First-principles data

## ZrSnGe₂O₇ (C2)
HSE results
theoretical widest gap near the Fermi level: 4.095 eV
theoretical gap between filled and empty levels: 4.095 eV

## Al₃Pt₁₂Nb (P4/mmm), neutral vacancy on the Pt sublattice (site 4 of 5), 32-atom supercell
GGA-PBEsol results
density of states within about 0.4 eV of the Fermi level: 0.445 states/eV per atom

## CuAgPt₂Sc₄ (R3̄m), neutral Cu-on-Ag antisite defect, 32-atom supercell
HSE results
density of states within about 0.4 eV of the Fermi level: 0.502 states/eV per atom

## CoV₂BaO₈ (P3̄)
SevenNet-0 (machine-learned potential) results
remark: doubtful: it relaxed to a cell whose proportions differ from the given one's by over 8%
shear modulus (Hill average): 18.86 GPa
Young's modulus (Hill average): 45.98 GPa
elastic constant C11: 48.08 GPa
elastic constant C12: 5.32 GPa
elastic constant C13: 23.02 GPa
elastic constant C33: 55.52 GPa

## Ga₅Ba, thin film exposing the (101̄0) face, approx. thickness 8 Å, Au instead of the outermost Ga
r²SCAN results
work function: 3.84 eV

## K2BaMgP2O8 (P-3m1), Sn substituting for P, 1 in 6
r²SCAN results
net spin moment of the cell: 1 μB
largest spin moment on one atom: 0.549 μB

## Ni₂YMgSi₂ (P3̄m1), (101̄0)-oriented surface, film 13.9 angstroms in thickness
r²SCAN results
work function: 4.70 eV

## Pt4NiCuAl9 (Cm), neutral Al vacancy (site 1 of 9), 45-atom cell, from the pure elements
vdW-DF2 results
remark: doubtful: it includes the strain energy of another functional's geometry
formation energy: 0.13 eV

## Mg2BrI3 (Pm), sheet, 2 layers
HSE06+D3 results
mean distance to the nearest neighbour: 2.806 Å
height between the outermost atoms: 10.43 Å
mean spacing of the layers: 7.026 Å

## Ga5Sb3Se3 (Pmm2)
PET-OMat-S (machine-learned potential) results
formation energy: -0.31 eV per atom

## Ti₃ZrS₄Se₄, atomically thin sheet
SevenNet-l3i5 (machine-learned potential) results
remark: doubtful: the cell and its end members may not have kept one structure
energy of mixing from TiSSe and ZrSSe as such sheets: 17.41 meV/atom

## FeBi2HfO6 (P21/c), (010) surface, 9.0 Å film
r²SCAN+rVV10 results
ionization energy: 4.41 eV